InMe3 adsorbed on hydroxylated tetragonal SrTiO3(001), SrO-ended, with 3.3 OH that bridge two Sr and 3.3 lattice OH per nm², coverage 0.83 per nm², intact by r2SCAN+rVV10 (remark: the real surface's reconstruction is left out; the surface is metastable, as it has a lower form; a bond of the surface opens) => length of the shortest adsorbate-to-surface C-Sr bond 2.93 Å, length of the shortest adsorbate-to-surface In-O bond 2.19 Å, largest change in d(In–C) from the free to the adsorbed molecule 0.045 Å